Simulation summary

C<sub>O</sub>-C<sub>O</sub> in monoclinic zirconia (charge -2, at a 4-fold site of O and a 3-fold site of O, C1 symmetry) was studied in RPBE at r2SCAN's lattice, where its C–C bond length at the defect equals 1.522 Å.
Within RPBE on r2SCAN geometries, solute Mo atoms in osmium in #194 (remark: the same calculation in r2SCAN missed its lab check on differences between solutes) is found to have an activation energy for vacancy-mediated diffusion at equilibrium, referenced to the most stable site of 6.06 eV.
Within PBEsol ΔSCF on r2SCAN+rVV10 geometries, a surface Si atom (bonded to 2 Si, and to 2 O of the adsorbate; 1.1 Å below the adsorbate-free surface's top heavy atom) beside intact adsorbed RuO4 on Si(100)-(2×1) with the dangling bond of every dimer atom saturated by one Cl (coverage 0.85 per nm²) (remark: its lab check passed, but had no case like this; at best metastable, as a reacted form is lower; a bond of the surface opens) is found to have an E<sub>B</sub>(Si 2p3/2) (adsorbate-free surface E<sub>vac</sub> = 0, calibrated to one experimental line) of 106.22 eV and a Si 2p3/2 CLS relative to the substrate component of 1.22 eV.
a regular Si-Si bond near the SiO<sub>2</sub>/strained-Si<sub>0.75</sub>Ge<sub>0.25</sub>(001) interface (lattice-matched in plane to Si) (1.6 Å into the Si0.75Ge0.25 from interface 1, total charge 0, reaction: Si-Si + NH3 → Si-NH2 + H-Si) was studied in r2SCAN + transition-state theory with a kT/h prefactor (remark: one path at one site in one model; not checked against measurements), where its log10 k_−1 (k_−1 in s⁻¹, reverse step, ZPE-corrected) at 125 °C equals -8.0 and its log10 k_−1 (k_−1 in s⁻¹, reverse step, ZPE-corrected) at 400 °C equals 0.8.
Within PBE0-D3(BJ)//ωB97X-D3(BJ), cleavage of the MoCl<sub>2</sub>(CO)<sub>2</sub>–CO bond in gas-phase MoCl<sub>2</sub>(CO)<sub>3</sub> (remark: not checked against measurements; a ground state's spin is unsure) is found to have a BDE at 0 K of 1.02 eV.
Within LC-ωPBE, a threefold-coordinated C atom with one dangling bond and three Si neighbours, near the interface between SiO<sub>2</sub> and the polar (0001) and (000-1) faces of 4H-SiC (model no. 4) (0.8 Å into the 4H-SiC from interface 2, the C face, (000-1), of 4H-SiC against SiO2, total charge 0, reaction: C• + H2 → C-H + H) (remark: one path at one site in one model; the products have a lower arrangement; the same calculation in HSE06 missed its lab check) is found to have an energy of the final state with respect to the neutral dangling bond plus free H<sub>2</sub> of 0.50 eV.
Within r2SCAN+rVV10, the band of the torsion of OH bonded to Mo (mixed with the bend of OH bonded to two Al; one mode per cell) at the reacting site after the step O-MoF5* + H2O → O-MoF4(OH)* + HF (earlier: MoF6 binds at O-H and loses F as HF) on hydroxylated α-Al<sub>2</sub>O<sub>3</sub>(0001) (15.3 bridging OH/nm²) (1.4 nm² cell) (remark: such values missed their lab check in r2SCAN+rVV10; the product may have lower forms; less sure, as it couples to atoms that were held) is found to have an ω<sub>harm</sub> of 547 cm-1.
a single Co adatom at a close-packed step of Cu(100) was studied in transition-state theory on RPBE with r2SCAN+rVV10's prefactor (remark: the same calculation in r2SCAN+rVV10 missed its lab check on barriers), where its step-edge diffusion hop rate per path along the lower side of the step at 25 °C equals 5e+06 s⁻¹, its step-edge diffusion hop rate per path along the lower side of the step at 100 °C equals 7.7e+07 s⁻¹, its step-edge diffusion hop rate per path along the lower side of the step at 250 °C equals 1.7e+09 s⁻¹ and its step-edge diffusion hop rate per path along the lower side of the step at 400 °C equals 9.6e+09 s⁻¹.
the gas-phase dissociative ionization e⁻ + SiMe2(NMe2) → SiMe2 + NMe2⁺ + 2 e⁻ was studied in r2SCAN-D4//ωB97X-D3(BJ) (remark: not checked against measurements; a ground state's spin is unsure; the ion is taken intact, though it has a lower isomer), where its thermodynamic energy threshold E<sub>thr</sub> at 0 K equals 11.59 eV.
Within DFT-r2SCAN, a Ga atom (neighbours O at 1.87, 1.90, 1.94 and 1.99 Å; H at 1.69 Å; nearest metal In at 3.10 Å; 1.69 Å from the defect) at interstitial H (charge -1; as H on metal; nearest metals Ga at 1.7 Å, In at 2.0 Å, In at 2.7 Å, Ga at 3.0 Å and In at 3.6 Å) in amorphous ternary oxide containing indium and gallium in a mole ratio of 1 to 1 (remark: such values missed their lab check; a learned potential made the glass; usually not the lowest form at this charge) is found to have a C_Q (e²qQ/h) of ⁷¹Ga of 10.3 MHz and a η<sub>Q</sub> of 0.41.
SiGe (F-43m) with Sb on 0.926% of the Si sites (2.2×10²⁰ cm⁻³) (ordered alloy, periodic array of neutral dopants, at the undoped r2SCAN lattice, no spin-orbit coupling) was studied in TASK on r2SCAN geometries (remark: not checked against measurements), where its scattering potential of the dopant for conduction electrons (product of cell volume and r.m.s. matrix element, wave vector change 0.38 Å⁻¹, 0.00 eV from the band edge) equals 12 eV Å³.
Within r2SCAN+rVV10, a neutral In atom on Si's site in biaxially strained (−1.5%) clean Si(001)-(2×1) (2.29 nm² cell) (remark: this method missed its lab check; includes a rearrangement of the surface; may include the trapping of the dopant's carrier) is found to have a ΔE(9→4) under a dimer row, negative when favorable of -0.57 eV.
the gas-phase dissociation Zn(MeCp)2⁺ → Zn(MeCp)⁺ + MeCp was studied in ωB97M-V//ωB97X-D3(BJ) (remark: not checked against measurements), where its energy change on dissociation at 0 K equals 2.73 eV.
wurtzite AlN with Mg on 4.17% of the cation sites and Zr on 4.17% of the cation sites (stress-free, one quasi-random Al44Mg2Zr2N48 cell, single domain) was studied in r2SCAN+rVV10 (remark: this method missed its lab check), where its piezoelectric tensor component d<sub>33</sub> equals 6.8 pm/V, its piezoelectric tensor component d<sub>31</sub> equals -2.7 pm/V, its piezoelectric tensor component d<sub>15</sub> equals -2.8 pm/V and its d33,f piezo coefficient of a clamped thin film (c-axis direction) equals 5.04 pm/V.
Within DFT-r2SCAN, a Ga atom (bonded to 4 O; 2.99 Å from the defect) at an O vacancy holding two H (charge 0; as two H on metals; the missing O was bonded to 2 In and 1 Ga; nearest metals Ga at 1.9 Å, In at 2.0 Å, In at 2.5 Å, Zn at 3.1 Å and Ga at 3.4 Å) in melt-quenched amorphous InGaZnO<sub>4</sub> (quench rate 3 K/ps) (remark: not checked against measurements; a learned potential made the glass; with the core hole its sign may differ) is found to have a Ga 1s binding energy shift in the initial-state approximation, relative to the Ga mean in the pristine film of 0.14 eV and an initial-state gallium 1s core-electron binding energy minus that of the same atom without the defect of -0.02 eV.
the gas-phase ion-pair formation e⁻ + ZrCl4(NCMe) → ZrCl3(NCMe)⁺ + Cl⁻ + e⁻ (NCMe: acetonitrile) was studied in PBE0-D3(BJ)//ωB97X-D3(BJ) (remark: not checked against measurements), where its thermodynamic energy threshold E<sub>thr</sub> at 0 K equals 6.95 eV.
Rhenium on the tungsten sublattice at the γ<sub>us</sub> configuration for (110) slip by 1/2[1-11] in tungsten in #229 was studied in DFT-r2SCAN, where its net atomic charge of Re from Bader analysis, site nearest the fault plane equals -0.68 e, its nearest-neighbour distance of Re at the site closest to the fault plane equals 2.688 Å, its Q<sub>Bader</sub>(Re), far from the fault equals -0.71 e, its nearest-neighbor distance of Re far from the fault equals 2.739 Å and its relaxation volume Ω<sub>rel</sub> in the bulk-like region distant from the fault equals -1.1 Å³.
Within HSE06 ΔSCF on r2SCAN geometries, C on Ge's site next to interstitial H in diamond-cubic Ge in Fd-3m (at the measured lattice, charge -1, atom: Ge with 3 Ge at 2.47 Å and 1 C at 3.17 Å, 2.1 Å from the defect) (remark: such values missed their lab check; one k-point can split like atoms by about 0.3 eV) is found to have a ΔE<sub>B</sub>(Ge 2p) relative to the perfect crystal of -1.02 eV.
Li diffusion via vacancies in nickel monosilicide in #62 (on Si's site, paired with a vacancy of Si, axes b < a < c) was studied in RPBE on r2SCAN geometries (remark: the same calculation in r2SCAN missed its lab check), where its extrinsic diffusion activation energy (fixed vacancy concentration) equals 1.22 eV.
Within RPBE//r2SCAN+rVV10, the reaction 1/2 Cl2(g) → Cl(surface) on bare Al(100) following chlorine adsorption, 12.6 × 10¹⁴ cm⁻² Cl added (1.27 nm² cell) (remark: r2SCAN+rVV10 missed its lab check; a rebuilt layer, which a real surface needn't reach) is found to have a mean differential reaction energy over the range from zero to this coverage of -1.92 eV and an average ΔE of reaction over the coverage range from 9.4 per nm² to the present coverage of -1.86 eV.
the dissociation of adsorbed CH<sub>2</sub>C(C)CH<sub>2</sub> into adsorbed CH<sub>2</sub>CC and CH<sub>2</sub> on the Al-terminated RuAl(100) surface was studied in r2SCAN+rVV10//rev-vdW-DF2 (remark: the same calculation in rev-vdW-DF2 missed its lab check), where its transition-state energy relative to the adsorbed reactant equals 2.34 eV.
C<sub>2</sub>H<sub>4</sub>/RhSi(011) adlayer system with Si termination (MnP-type, b < a < c) (1.58 nm² cell) was studied in rev-vdW-DF2 (remark: a forced packing, past saturation; lies above a mixture of thinner and denser layers in rev-vdW-DF2), where its work function of the adsorbate-covered surface at 5.7 per nm² equals 4.01 eV and its Bader net charge per adsorbed species (mean) at 5.7/nm² equals -0.67 e.
MoCl5 adsorbed on a full inhibitor layer of butanethiol (bound by BuSH → C4H9S* + ½ H2; 5.7 per nm²) on clean Ru(0001) surface (1.57 nm² cell, gas at 10 Pa) was studied in transition-state theory on rev-vdW-DF2//r2SCAN+rVV10 (remark: not checked against measurements; each molecule is taken to wait as the bound ion; the adsorbed precursor is ionized, so this holds only at about one per cell; with estimated vibrations), where its log₁₀ of the equilibrium fractional surface coverage of the undissociated molecule at 400 °C, reactions excluded equals -3.9.
Within r2SCAN+rVV10, the reaction HF(g) → HF(surface, split or whole) on initially bare β-Si3N4(10-10), after adsorbing 1.5 HF per nm² (1.32 nm² cell) (remark: not checked against measurements; a rebuilt layer, which a real surface needn't reach) is found to have a mean differential reaction energy over the range from zero to this coverage of -4.90 eV and an average ΔE of reaction over the coverage range from 0.8 per nm² to the present coverage of -5.01 eV.
One H2O molecule in amorphous Ga2O3 (at one cell's lowest site, centred 2.24 Å from the nearest atom of the undisturbed glass, closest contact H to O 1.68 Å) was studied in r2SCAN on r2SCAN+rVV10 geometries (remark: not checked against measurements; a learned potential made the glass; for the intact gas, which may also react with the glass), where its ΔE<sub>sol</sub> (free gas → dissolved state, negative if exothermic) equals -0.16 eV.
Within PBE0-D3(BJ), the gas-phase reaction GaH3(OMe2) → GaH3 + Me2O is found to have an initial-state Ga-O bond length for the ligand that is lost of 2.146 Å, a total Wiberg-Mayer bond order to the leaving ligand of 0.32, a relaxed force constant (1/compliance constant) of the scissile bond of 65 N/m, a total Bader charge of the departing ligand in the reactant complex of 0.05 e and an electronic dissociation energy to unrelaxed fragments of 80 kJ/mol.
An O atom (neighbours Ga at 1.85 Å (which has 4 O), Zn at 1.89 Å (4 O), Zn at 1.94 Å (4 O)) in amorphous In-Ga-Zn-O (In:Ga:Zn = 1:3:6) (defect-free, quenched sample 3) was studied in r2SCAN ΔSCF (remark: not checked against measurements; a learned potential made the glass), where its E<sub>B</sub>(O 1s) − ⟨E<sub>B</sub>(O 1s, defect-free film)⟩ equals -0.19 eV.
aqueous Si-N scission of Si(NH<sub>2</sub>)<sub>3</sub>-NH<sub>2</sub> (SiN cluster model) by 2 HF (3 further explicit waters, etchant at 1 mol/L, its parts already together, an alternative to the lowest path found, associative path) was studied in DLPNO-CCSD(T)/CBS//B3LYP-D4 plus ωB97M-V/SMD solvation (remark: this method missed its lab check; ωB97M-V's Si-N barriers are far below those from measured etch rates), where its Gibbs energy of activation at 25 °C taken as the largest increase from the reactants or any preceding minimum equals 44.1 kJ/mol.
Interstitial Au in 3C-SiC in F-43m was studied in DD-RSH-CAM, where its d<sub>min</sub>(Au–C), q = +1 equals 2.05 Å.
the gas-phase dissociation 1,4-C6H4F2 → C6H4F (SMILES Fc1cc[c]cc1) + F (parent molecule: 1,4-difluorobenzene) was studied in PBE0-D3(BJ)//ωB97X-D3(BJ) (remark: not checked against measurements), where its BDE at 0 K equals 5.36 eV.
B<sub>2</sub>H<sub>6</sub> precursor or reactant on a fluorinated monoclinic HfO<sub>2</sub>(-111) surface with 18.3 fluorine atoms per nm² (coverage 0.76 per nm², intact) was studied in ωB97M-V//r2SCAN+rVV10 (remark: not checked against measurements; the surface is metastable, as it has a lower form), where its energy of adsorption, negative when adsorption is favorable equals -0.41 eV.
tetragonal (P42/nmc) Hf0.5Zr0.5O2 with Gd on 12.5% of the cation sites, Si on 6.25% of the cation sites and compensating vacancies on 3.12% of the O sites (stress-free, one quasi-random Hf13Zr13Gd4Si2O62 cell) was studied in r2SCAN+rVV10 (remark: not checked against measurements; the tetragonal cell is distorted, and is tetragonal only on average; 4f levels left out), where its computed electronic band gap (counting any defect levels) equals 4.44 eV.